First-principles data

crystal  space group  functional  bare plasma frequency ωpl [eV]  square root of the mean-square Fermi velocity [×10⁵ m/s]  figure of merit ρ0λ [×10⁻¹⁶ Ω m²]
ordered Ba0.5Ca0.5Mg0.5Zn0.5  F-43m, cubic  r2SCAN  3.31  4.08  20.3